First-principles data

Within vdW-DF3-opt1, Ga<sub>4</sub>Se<sub>5</sub>S (space group Cm, monoclinic) is found to have a formation energy of -0.52 eV/atom.
the scandium indium nitride Sc<sub>3</sub>InN<sub>4</sub> (space group Cmmm, orthorhombic) (under biaxial strain of +3% in the (001) plane) was studied in LDA, where its theoretical band gap equals 0.53 eV.